Calculated properties

When the dissociation of adsorbed AlO into adsorbed Al and O on Ru(0001) is calculated with optB88-vdW//rev-vdW-DF2 (remark: the same calculation in rev-vdW-DF2 missed its lab check), the activation barrier from the adsorbed reactant is 0.39 eV.
When the splitting of surface-bound Si2H6 into 2 surface-bound SiH3 fragments on molybdenum(110) with a pre-existing oxygen coverage of 8.0 atoms per nm² (1.12 nm² cell) is calculated with RPBE//rev-vdW-DF2 (remark: the layer rearranges into a higher form than its reference, and a lower one may exist; an adsorbate has partly split; an adsorbed state may be short-lived; it may split as it lands), the activation barrier from the adsorbed reactant is 0.52 eV.